Formula & Symmetry & Case & Method & Remark & Result \\
\hline
amorphous In-Ga oxide (In:Ga = 1:5) & - & Ga atom (bonded to 4 O; 2.83 Å from the defect) at an O vacancy holding two H (charge 0; as two H on metals; the missing O was bonded to 1 In and 3 Ga; nearest metals Ga at 2.1 Å, Ga at 2.1 Å, In at 2.3 Å, Ga at 2.8 Å and In at 3.5 Å) & LAK on r2SCAN geometries & such values missed their lab check; a learned potential made the glass & ⁷¹Ga NMR quadrupolar coupling parameter C_Q 15.4 MHz \\
gas-phase reaction NiCl2(NH2Me) → NiCl2 + MeNH2 & - & - & a collision-limit estimate on PBE0-D3(BJ) & not checked against measurements & log10 of the upper-bound first-order rate constant (s⁻¹) in the high-pressure limit at 200 °C 2.4; log10 of the upper-bound first-order rate constant (s⁻¹) in the high-pressure limit at 300 °C 4.9; log10 of the upper-bound first-order rate constant (s⁻¹) in the high-pressure limit at 400 °C 6.7 \\
reaction Ir(MeCp)(chd)* + O* → Ir(cyclo[CH2CHCHCHCHCH])(MeCp)* + OH* on Ir(111) precovered with 5.0 O per nm² & - & 1.61 nm² cell, chd: 1,3-cyclohexadiene & harmonic transition-state theory on optB88-vdW//rev-vdW-DF2 & the same calculation in rev-vdW-DF2 missed its lab check on clean surfaces' barriers; may be too fast, as any rise to the separated fragments isn't counted & common logarithm of the rate constant of the forward reaction in s⁻¹ per site, at 200 °C and unit coverages 2.9; common logarithm of the rate constant of the forward reaction in s⁻¹ per site, at 300 °C and unit coverages 4.8; common logarithm of the rate constant of the forward reaction in s⁻¹ per site, at 400 °C and unit coverages 6.1 \\
AlN & P6$_3$mc, hexagonal & ordered alloy with B substituting for 1 of 8 Al atoms, hexagonal wurtzite, P3m1-symmetric Al$_7$BN$_8$ cell with no net charge, stretched along [0001], free of lateral and shear stress & r2SCAN & - & volume change at 1% tensile strain 0.6 %; volume change at 2.5% tensile strain 1.6 %; volume change at 5% tensile strain 3.3 %; volume change at 6.2% tensile strain 4.2 %; volume change at 7.5% tensile strain 5.1 %; volume change at 8.1% tensile strain 5.5 % \\
4H polytype of SiC (P6₃mc) with bismuth substituted for 2.78% of its carbon atoms (1.3×10²¹ dopants per cm³) & - & neutral impurity under periodic boundary conditions, hexagonal-layer site surrounded by 4 Si, site-symmetry group 3m, cell held at the undoped r2SCAN lattice, without spin-orbit coupling & HSE06 on r2SCAN geometries & not checked against measurements; another form is close in energy, and other methods may prefer it; dopant states pin the Fermi level, so the carrier count is an estimate; the valence band edge is ill-defined & calculated mean energy of the second-lowest majority-spin impurity band in the gap (above the valence band edge) 0.76 eV; calculated bottom of the second-lowest majority-spin impurity band in the gap (above the valence band edge) 0.38 eV; calculated top of the second-lowest majority-spin impurity band in the gap (above the valence band edge) 0.980 eV; filling of the second-lowest majority-spin impurity band in the gap 100 %; share on Bi of the second-lowest majority-spin impurity band in the gap 31 %; fraction of the second-lowest majority-spin in-gap impurity band localized on the neighbors of Bi 15 % \\
conversion of adsorbed Ti(N(CH$_3$)$_2$)2Cl$_2$ and Al(CH$_3$)$_2$ species into adsorbed Ti(N(CH$_3$)$_2$)2Cl and Al(CH$_3$)$_2$Cl species on Al$_3$Ti(110) with Al termination & - & - & r2SCAN+rVV10//rev-vdW-DF2 & this method puts whole depositions too far uphill; an adsorbate has partly split & Δ$_r$E for separately adsorbed species 0.26 eV \\
a-InGaZnO$_4$ & - & Ga atom (bonded to 4 O; 3.58 Å from the defect) at an O vacancy holding one H (charge +1; as H on metal; the missing O was bonded to 1 In, 1 Ga and 2 Zn; nearest metals Zn at 2.1 Å, Ga at 2.1 Å, In at 2.1 Å, Zn at 2.3 Å and Zn at 3.3 Å) & LAK on r2SCAN geometries & such values missed their lab check; a learned potential made the glass & ⁷¹Ga NMR quadrupolar coupling parameter C_Q 16.4 MHz \\
Si$_2$N$_2$O & Cmc2$_1$, orthorhombic & Al$_{\mathrm{Si}}$–v$_{\mathrm{O}}$ pair, charge 0, spin 1/2, about C1 symmetry, nucleus: Si with 3 N at 1.71 Å, with the most spin & DD-PBE0 on HSE06 geometries & this charge is never the stable one; the isotropic part lacks core polarization & ²⁹Si isotropic hyperfine coupling constant -359 MHz; anisotropic ²⁹Si hyperfine constant b (A∥ = a + 2b) -38.0 MHz \\
single gas-phase pair of neutral Li and Bi atoms & - & minimum-energy electronic state among those found & scalar-relativistic r2SCAN & - & energy of the highest occupied orbital at an internuclear distance of 1.5 Å -4.93 eV; energy of the highest occupied orbital at an internuclear distance of 1.6 Å -4.40 eV; energy of the highest occupied orbital at an internuclear distance of 1.8 Å -4.09 eV; energy of the highest occupied orbital at an internuclear distance of 2 Å -3.90 eV; energy of the highest occupied orbital at an internuclear distance of 2.2 Å -3.98 eV; energy of the highest occupied orbital at an internuclear distance of 2.4 Å -4.00 eV \\
Ce-alloyed polar Pca2₁ HfO$_2$ with Ce on 6.25% of cation sites & - & (111) epitaxial film, -3% biaxial strain, alloy modeled by one Hf$_{30}$Ce$_2$O$_{64}$ SQS & r2SCAN & not checked against measurements & a 5.192 Å; lattice constant b 5.012 Å; unit-cell parameter c 5.053 Å \\
adsorbed layer of fluorine atoms on the N termination of epsilon-TaN(10$\bar{1}$1) & - & supercell area of 1.12 nm² & RPBE//rev-vdW-DF2 & not checked against measurements & average formation energy per adsorbate with respect to F$_2$ gas, 0.9 adsorbates/nm² -4.86 eV; average formation energy per adsorbate with respect to F$_2$ gas, 3.6 adsorbates/nm² -4.84 eV; average formation energy per adsorbate with respect to F$_2$ gas, 7.1 adsorbates/nm² -4.41 eV; average formation energy per adsorbate with respect to F$_2$ gas, 10.7 adsorbates/nm² -4.02 eV; average formation energy per adsorbate with respect to F$_2$ gas, 12.5 adsorbates/nm² -3.79 eV \\
dissociation of adsorbed BI into adsorbed B and I on Cu(111) & - & - & r2SCAN+rVV10//rev-vdW-DF2 & the same calculation in rev-vdW-DF2 missed its lab check & barrier height from the adsorbed reactant to the transition state 0.51 eV \\
bare anatase TiO$_2$(101) slab & - & ordered monolayer of the alcohol C8H18O (R-OH → RO* + H*, R = octyl, H* on a surface anion), 5.17 molecules/nm², 2 per cell & optB88-vdW on rev-vdW-DF2 geometries & this kind of calculation missed its lab check; such changes were mostly too negative; protons moved, so the layer isn't quite the equation's product & work function change upon coating (vacuum level shift, no band bending) -1.78 eV \\
the first transition state in the aqueous cleavage of the Ga-Sb bond of GaCl2(H2O)-SbH2 (a cluster model of GaSb) by HCl & - & 3 further explicit waters, etchant at 1 mol/L, its parts already together, a path on which the metal first binds the new group; at this point: Ga-Cl forms and Ga-O breaks & B3LYP-D4/C-PCM & - & gallium–antimony separation along the bond to the leaving group 2.627 Å; magnitude of the imaginary wavenumber 42 cm⁻¹; length of the forming Ga–Cl bond 2.902 Å; angle between the incoming and leaving groups at the reaction center 83 deg \\
Sr$_3$Ir$_4$Sn$_4$ & I$\bar{4}$3m, cubic & at the r2SCAN equilibrium geometry & HSE06 & - & ρλ at constant λ 29.5 ×10⁻¹⁶ Ω m² \\
[Au(NH$_3$)$_3$(H$_2$O)]³⁺(aq) ⇌ [Au(NH$_3$)$_3$(OH)]²⁺(aq) + H⁺(aq) & - & - & LC-ωPBE-D3(BJ)/SMD//B3LYP-D4 with no outer waters and a literature proton hydration energy & the same calculation in ωB97M-V/SMD missed its lab check; the method's mean absolute error on like measurements is 4.1 log units & −log₁₀ K$_a$ (T = 25 °C) -8.5 \\